1. tetragonal LiSrAs [P4/nmm, no. 129]: PBEsol computed band gap Eg 0.75 eV